Computed values

Formula; Symmetry; Method; Remark; Mixing energy relative to YSc3O6 and YAl3O6 in the R-3 structure [meV per atom]
YSc2AlO6; R3; HSE06; doubtful: it includes the strain energy of another functional's geometry; 13.28